With r²SCAN+rVV10, we obtain for MnGeSe4 (space group #12) (no spin) a V/N of 20.1 Å³ per atom.
With PBEsol, we obtain for Pb4CdSe3Te2 (space group R-3m) a conduction-band effective mass of 0.17 m0.
Calculations on MnAgCuAl (space group F-43m) (-1% biaxial strain in the (001) plane) with PBEsol yield a V/N of 14.1 Å³ per atom.
Calculations on TaNbWMo (space group #93) with r²SCAN yield an E_form of -0.12 eV/atom.
Calculations on Mg2Zr2AgPdIn2 (space group #115) with r²SCAN yield a spectral reflectance at 589 nm of 45.88 %, a real part of the complex refractive index at 589 nm of 2.735, an extinction coefficient k at 589 nm of 2.503, a real part of the complex refractive index at 193 nm of 1.365 and an extinction coefficient k at 193 nm of 2.527.
With TM, we obtain for C13H6S12 (space group #2) a computed Eg of 0.83 eV.
With GW (G0W0@PBEsol), we obtain for Sr2OTe (space group #129) (at 4 GPa) a computed Eg of 2.95 eV.
Calculations on MnFe3Co3 (space group #42) with PBEsol yield a softest optical mode frequency at q = 0 (negative if unstable) of 55.62 cm-1.
With PET-MAD-S 1.6 (machine-learned potential), we obtain for Ag5Cu3 (space group #123) a Voigt–Reuss–Hill shear modulus of 32.50 GPa, a VRH Young's modulus of 87.85 GPa, a C11 of 140.5 GPa, a C12 of 64.61 GPa, a C13 of 91.42 GPa and a C33 of 110.7 GPa.
Calculations on LaNiCuSi2 (space group #129) (+1.5% biaxial strain in the (001) plane) with SevenNet-0 (machine-learned potential) yield an energy relative to the unstrained structure of 2.859 meV/atom and a mean in-plane stress (negative in compression) of 1.815 GPa.
With PBEsol, we obtain for Al2TeO6 (space group P-31m) (+3% biaxial strain in the (11-20) plane) a conduction-band effective mass of 0.26 m0.
With PBEsol+DMFT, we obtain for PdS5 (space group C2/m) a maximum long-time d-shell magnetic moment in the paramagnetic phase of 0.000 μB and a largest instantaneous d-shell magnetic moment of 0.823 μB.
With r²SCAN, we obtain for HfTi2NiSi4 (space group #6) a V/N of 14.6 Å³ per atom.
Calculations on Rb2MoOCl5 (space group I4mm) (+2% biaxial strain in the (110) plane) with r²SCAN yield a unit-cell parameter a of 7.091 Å, a unit-cell parameter c of 9.982 Å, a theoretical density of 3.047 g/cm3, a ⟨dNN⟩ of 2.505 Å, a shortest Rb–X distance (X in the first shell) of 3.501 Å and a first-shell Rb bond distance (max.) of 3.598 Å.
With RPA@r²SCAN, we obtain for Nb3WC2N2 (space group #156) an E_form of -0.70 eV/atom.
With PBEsol+D3, we obtain for silver gallium sulfide (AgGaS2) (space group #156) (remark: doubtful: it includes the strain energy of another functional's geometry) an E_form of -0.52 eV/atom. Experiment gives AgGaS2 (I-42d) a formation enthalpy of -302.8 kJ/mol (298 K, EMF).